DFT results

compound; space group; case; functional; remark; result
tetragonal YScGa2N4; I-4m2; -; HSE06 hybrid DFT; -; "threshold energy for strong absorption (10 per micrometer) 3.870 eV; R(589 nm) 21.74 %; refractive index n (λ = 589 nm) 2.747; optical constant k at λ = 589 nm 0.000; refractive index n (λ = 193 nm) 2.941; optical constant k at λ = 193 nm 1.308"
tetragonal Sr2AgBi; P4/mmm; P4/mmm order with 67% unlike pairs; DFT (PBEsol); -; mean atomic volume 31.2 Å³ per atom
hexagonal Ti2PSb; P63/mmc; -2% uniaxial strain along [11-20]; LAK; -; "electronic density of states near the Fermi level (within about 0.2 eV) 0.354 states/eV per atom; E_strained − E_unstrained 3.736 meV per atom; uniaxial stress (tension positive) -3.188 GPa"
triclinic C14H20MnN2S10; P-1; -; r²SCAN+D3(BJ); -; bulk modulus 11 GPa
Al2GaTe3; C2/m; -; r²SCAN+D3(BJ); -; hole conductivity effective mass (directional harmonic mean) 0.551 m_e
tetragonal FeMnPt4Ni4; P4mm; -; r2SCAN meta-GGA; not the ground state; "electronic density of states near the Fermi level (within about 0.2 eV) 0.770 states/eV per atom; spin polarization near the Fermi level -55.83 %; maximum spin magnetic moment on a single atom 4.068 μ_B"
Pb2VMo2Se10; P-3m1; -; OFR2; doubtful: it includes the strain energy of another functional's geometry; ΔEf -0.26 eV per atom
Ca8Rh; Fm-3m; -; DFT (PBEsol); -; mean atomic volume 37.1 Å³ per atom
BaRh3Ge2; P6/mmm; -; PET-OMAD-S (machine-learned potential); without LO-TO splitting; ω_max(Γ) 249 1/cm
Y2CN2O2; P63/mmc; -; HSE06 hybrid DFT; -; mean atomic volume 13.8 Å³ per atom
tetragonal Pt5CuP; P4/mmm; -0.75% biaxial strain in the (001) plane; HSE06 hybrid DFT; -; calculated bandgap 0.00 eV
tetragonal YTaN2O; P4mm; at 10 GPa; MACE-MPA-0 (machine-learned potential); -; "isotropic shear modulus μ (Hill approximation) 46.40 GPa; Hill-averaged Young's modulus 126.5 GPa; elastic tensor component C11 287.8 GPa; elastic tensor component C12 121.9 GPa; elastic tensor component C13 131.8 GPa; elastic tensor component C33 145.7 GPa"
orthorhombic LaOsAl4; Pmma; +2.4% biaxial strain in the (010) plane; BEEF-vdW; -; mean atomic volume 20.1 Å³ per atom
trigonal Mn2W7; P-3m1; -; DFT (PBEsol); -; total magnetic moment per atom 0.24 μB per atom
laitakarite (Bi4Se3); -; +1.2% uniaxial strain along [0001]; DFT-LDA; -; calculated bandgap 0.00 eV
cubic BaZrIrAl; F-43m; -; DFT (PBEsol); doubtful: the cell is unstable against strain in DFT; "elastic tensor component C11 142.5 GPa; elastic tensor component C12 88.95 GPa; elastic tensor component C44 -5.49 GPa"